DFT results

We ran DFT (PBEsol) on the band of the bend of SiH bonded to three Si (8 modes per cell) on silicon (100)-(2×1) surface with one NH₂ group and one hydrogen atom per dimer and the groups lined up on one side of the row (1.2 nm² cell) and found that its harmonic vibrational frequency (intensity-weighted average) is 580 cm^-1.

When the band of the antisymmetric C-H stretch of CH3 bonded to C (the higher in wavenumber of 2 such; one mode per cell) at the reacting site after the step Hf(NEtMe)4 → Hf(NEtMe)3* + NEtMe* on bare α-quartz SiO2(0001), closed by siloxane bridges (1.4 nm² cell) is calculated with r²SCAN+rVV10 (remark: such values missed their lab check in r2SCAN+rVV10; the product may have lower forms), the harmonic frequency is 3134 cm^-1, the Morse-estimated fundamental ν_01 is 3006 cm^-1 and the harmonic wavenumber ν̃ of the deuterated analogue (D instead of H) is 2321 cm^-1.